{"formula": "gas-phase reaction ZnEt2 + NH3 → ZnEt(NH2) + C2H6", "xc": "ωB97M(2)//PBE0-D3(BJ)", "remark": "not checked against measurements", "ΔH_rxn at 298 K [kJ mol⁻¹]": -49.7}
{"formula": "a-InGaZnO4 obtained at a quenching rate of 3 K ps⁻¹", "case": "O atom (bonded to 2 In, 1 Ga and 1 Zn; 3.13 Å from the defect) at an O vacancy (charge 0; the missing O was bonded to 2 In and 1 Ga; nearest metals Ga at 1.6 Å, In at 1.8 Å, In at 2.4 Å, Ga at 3.3 Å and Zn at 3.4 Å)", "xc": "LAK on r2SCAN geometries", "remark": "such values missed their lab check; a learned potential made the glass", "C_Q(¹⁷O) [MHz]": 2.02}
{"formula": "beta-N4Si3", "case": "substitutional Ti on the Si site (TiSi), charge -1, spin 1/2, about Cs symmetry, nucleus: Si with 4 N at 1.68 to 1.76 Å, 3.0 Å from the atom with the most spin, mean of 2 alike", "xc": "PBEsol on HSE06 geometries", "remark": "the isotropic part lacks core polarization", "²⁹Si isotropic hf coupling (Axx + Ayy + Azz)/3 [MHz]": -23.3, "²⁹Si dipolar hyperfine coupling T (A∥ = a_iso + 2T) [MHz]": 0.83}
{"formula": "Mo(110) with 8.0 F/nm² on the terrace", "case": "etch step *MoF4 + *F → MoF5(g) (the Mo is an adatom, and takes F from the terrace), 1.12 nm² cell", "xc": "rev-vdW-DF2//r2SCAN+rVV10", "remark": "not checked against measurements; a higher saddle may lie on the way; the product is barely a minimum", "transition-state energy relative to the adsorbed products [eV]": -0.01}
{"formula": "dissociation of adsorbed CH3CH into adsorbed CH3C and H on the Ni/Si-terminated NiSi(111) surface", "xc": "RPBE//rev-vdW-DF2", "remark": "not checked against measurements", "surface reaction energy ΔE, each adsorbate in its own cell [eV]": 0.07}
{"formula": "amorphous SiO2 with 4.1 OH/nm²", "case": "reaction O-SiH2(NEt2)* → O-SiH3* + EtN=CHMe (β-hydride elimination; following O-H* + SiH2(NEt2)2 → O-SiH2(NEt2)* + HNEt2; the grafted Si is bonded to one O of the surface), 1.45 nm² cell", "xc": "r2SCAN+rVV10", "remark": "one patch of a glass that a learned potential made", "R(Si-H) in the transition-state geometry, new bond [Å]": 1.61, "TS bond length of the C–H bond that is cleaved [Å]": 1.45, "TS bond length of the Si–N bond that is cleaved [Å]": 2.14, "lower bound on ν_imag at the transition state [1/cm]": 473}
{"formula": "bare Ru(0001) surface", "case": "Zn atom (in CH3Zn; bonded to C, and to 3 Ru of the surface) of reacted ZnMe2 (split into CH3Zn (on Ru) and CH3 (on Ru)), coverage 0.99 per nm²", "xc": "r2SCAN ΔSCF on r2SCAN+rVV10 geometries", "remark": "not checked against measurements; other products may be lower", "core-level Zn 2p3/2 binding-energy shift (relative to Zn bonded to 2 C in gaseous ZnMe2, after adding the adsorbate-free surface's work function) [eV]": -2.79, "initial-state part of the Zn 2p3/2 shift (relative to Zn bonded to 2 C in gaseous ZnMe2, after adding the adsorbate-free surface's work function) [eV]": 0.49, "final-state (screening) part of the Zn 2p3/2 shift (relative to Zn bonded to 2 C in gaseous ZnMe2, after adding the adsorbate-free surface's work function) [eV]": -3.28}
{"formula": "addition channel of the gas-phase WO2Cl2 + HCl reaction leading to WO(OH)Cl3", "xc": "PBE0-D3(BJ)//ωB97X-D3(BJ)", "remark": "not checked against measurements; part of the path wasn't followed, so the barrier may be higher", "H(TS) − H(separated reactants) at 298 K on the singlet (S = 0) surface [kJ mol⁻¹]": 26.3}
{"formula": "thermal ALD of CoAl on Al/Co-terminated CoAl(110) from Co(CH2CHCH2)(CO)3, then Al(CH3)3, then H2", "case": "doses: 10 Pa for 2 s then 100 Pa for 10 s then 100 Pa for 10 s, with 5 s purges", "xc": "a mean-field microkinetic model on optB88-vdW//rev-vdW-DF2 (worse than guessing on published processes)", "remark": "this model missed its lab check; growth from the precursor alone may be false; the model has no sink for the precursor's carbon, so any that stays limits growth; unlimited, CVD-like growth from an endless supply of gas, with solid C favoured", "net areal density of Al atoms added per cycle at 200 °C [atoms/nm²]": 2.2, "net areal density of Co atoms added per cycle at 200 °C [atoms/nm²]": 2.2}
{"formula": "gaseous ZnMe(NMe2)⁻", "case": "doublet, anion of: (dimethylamido)(methyl)zinc", "xc": "ωB97X-D3(BJ)", "remark": "the ion is at best metastable", "net Hirshfeld charge on the Zn atom [e]": -0.02, "charge on the methyl ligand from Hirshfeld population analysis [e]": -0.43, "partial charge of the N(CH₃)₂ ligand by Hirshfeld partitioning [e]": -0.55, "Zn Hirshfeld spin population": 0.74, "methyl Hirshfeld spin population": 0.14, "Hirshfeld spin density on the NMe2 ligand": 0.12}
{"formula": "gas-phase dissociative ionization e⁻ + SiH2(NEtMe) → SiH(NEtMe) + H⁺ + 2 e⁻", "xc": "CCSD(T)//ωB97X-D3(BJ)", "remark": "not checked against measurements", "0 K thermochemical limit for the reaction [eV]": 15.71}
{"formula": "Al(CH3CH(CH2)CH3)2(Me-amd) adsorbed on Al/Ni-terminated NiAl(110)", "case": "Me-amd: N,N'-dimethylacetamidinate", "xc": "RPBE//rev-vdW-DF2", "remark": "the same calculation in rev-vdW-DF2 missed its lab check", "energy of adsorption (negative = exothermic) [eV]": 0.66, "formation energy relative to Al(s), CH4(g), NH3(g) and H2(g) [eV]": 11.49}
{"formula": "unpassivated, adsorbate-free Si(001) surface, 2×1", "case": "reaction GeH4(g) → GeH3* + H* (dissociative adsorption; GeH3 goes to the P atom and H to the Si atom) at the two atoms of one dimer (bare Si and bare P), 2.36 nm² cell", "xc": "rev-vdW-DF2//r2SCAN+rVV10", "remark": "not checked against measurements", "adsorption energy prior to reaction, negative for binding [eV]": -0.20, "ΔE_rxn from the separated reactants to the product [eV]": -1.53}
{"formula": "wurtzite GaN with Er on 8.33% of the cation sites", "case": "stress-free, one quasi-random Ga44Er4N48 cell, uniform polarization reversal through the layered hexagonal structure", "xc": "DFT-PBEsol", "remark": "the same calculation in r2SCAN+rVV10 missed its lab check; real films switch at far lower fields", "intrinsic switching field from the maximum slope of the energy path, forward [MV/cm]": 34.6, "Ec,int from the path's maximum slope, backward direction [MV/cm]": 34.7}
{"formula": "amorphous HfO2 with 6.7 F per nm²", "case": "reaction HfH3* + F* → Hf vacancy + HfH3F(g) at a top Hf atom (originally bonded to 5 F and 1 O), 1.19 nm² cell", "xc": "ωB97M-V//r2SCAN+rVV10", "remark": "not checked against measurements; one patch of a glass that a learned potential made; the surface is metastable, as it has a lower form", "E_des of the etch product [eV]": 4.92}
{"formula": "[Al(H2O)6]^3+ + C2O4^2- = [Al(C2O4)(H2O)4]^+ + 2 H2O (aqueous)", "case": "ligand, in any protonation state: oxalate", "xc": "ωB97M-V/SMD//B3LYP-D4 with 12 explicit outer waters", "remark": "this method missed its lab check; the method's mean absolute error on like measurements is 1.8 log units", "lg K for complex formation at 25 °C": 12.1, "ΔrG° at 25 °C [kJ mol⁻¹]": -69.3}
{"formula": "helium–zirconium neutral-atom pair in isolation", "case": "lowest electronic state found, head-on collision, by centre-of-mass energy", "xc": "scalar-relativistic LDA", "remark": "not checked against measurements", "distance of closest approach at 1 eV [Å]": 1.579, "distance of closest approach at 3 eV [Å]": 1.391, "distance of closest approach at 10 eV [Å]": 1.150, "distance of closest approach at 30 eV [Å]": 0.902, "distance of closest approach at 100 eV [Å]": 0.639, "distance of closest approach at 300 eV [Å]": 0.4399}
{"formula": "monoclinic P21/c Hf0.5Zr0.5O2 with 6.25% cation-site Gd doping and 1.56% of O sites vacant for charge compensation", "case": "clamped to the polar phase's (001) plane at +2% biaxial strain, in its own lowest orientation, one quasi-random Hf15Zr15Gd2O63 cell", "xc": "DFT-PBEsol", "remark": "not checked against measurements", "shortest edge length of the pseudo-cubic unit cell [Å]": 5.154, "intermediate pseudocubic lattice constant [Å]": 5.165, "length of the longest pseudocubic cell edge [Å]": 5.364}
{"formula": "θ-Al2O3", "case": "aluminum–oxygen divacancy (VAl–VO), charge -2, spin 1/2, on the Al site with 4 O at a mean 1.77 Å and the O site with 3 Al at a mean 1.83 Å, about Cs symmetry, nucleus: Al with 6 O at 1.84 to 1.96 Å, part of the defect, 4.75 Å from the atom with the most spin", "xc": "PBEsol on HSE06 geometries", "²⁷Al quadrupolar coupling constant [MHz]": 5.19, "spin density integrated over the atom's Voronoi cell [electrons]": 0.000}
{"formula": "dangling bond on a Ga atom back-bonded to two As and one O, near the interface between Al2O3 and GaAs(001) terminated by Ga", "case": "0.8 Å into the GaAs from interface 1, the upper cation-terminated (001) face of GaAs against Al2O3, total charge 0, reaction: Ga-H + H′2 → Ga-H′ + HH′", "xc": "HISS", "remark": "one path at one site in one model; a doubtful saddle; no saddle lies above both ends; not checked against measurements", "energy at the top of the reaction barrier, taking the isolated uncharged passivated site plus H2 in vacuum as zero [eV]": 1.67}
{"formula": "wurtzite OZn", "case": "In diffusing interstitially, path: the lowest for long-range travel within one plane, charge +3", "xc": "DFT-HSE06", "remark": "depends on the cell's size; not checked against measurements", "migration energy [eV]": 1.49, "migration volume (positive if pressure raises the barrier) [Å^3]": 1.0, "biaxial strain sensitivity of the activation energy for migration, (001) plane, tension positive [meV/%]": 36, "min. dE_m/dε over orientations (uniaxial stress ∥ [100], tensile ε > 0) [meV/%]": -14, "maximum strain derivative of the migration barrier over orientations, uniaxial stress along [100] (tensile strain positive) [meV/%]": 28}
{"formula": "amorphous In-Ga-Zn oxide (In:Ga:Zn = 4:1:1)", "case": "In atom (bonded to 6 O; 3.70 Å from the defect) at interstitial H (charge -1; as H on metal; nearest metals In at 1.8 Å, Zn at 2.1 Å, In at 2.6 Å, Zn at 2.8 Å and In at 3.0 Å)", "xc": "LAK on r2SCAN geometries", "remark": "such values missed their lab check, which had only other elements; a learned potential made the glass; usually not the lowest form at this charge", "QCC C_Q for In-115 [MHz]": -179}
{"formula": "wurtzite AlN", "case": "substitutional Pb on the Al site (PbAl), charge -1, no free-carrier scattering, 1e20 defects/cm³", "xc": "HSE06 (partly with r2SCAN force constants) + T-matrix and Boltzmann transport", "remark": "the same calculation in r2SCAN missed its lab check on dopants that give free carriers; the defect's scattering is probably a little low", "in-plane (⊥ c) lattice thermal conductivity at 300 K [W/m-K]": 88.2, "c-axis lattice thermal conductivity κL at 300 K [W/m-K]": 97.0}
{"formula": "gaseous W(C3H5N)(MeCN)Cl4 (C3H5N has SMILES C=CC[N-2])", "case": "from the crystal with space group P21, 2 formula units per primitive cell, an ordered model of a disordered crystal", "xc": "r2SCAN on an unrelaxed geometry taken from a crystal", "energy of the S = 1 state relative to the S = 0 state [kJ/mol]": 227}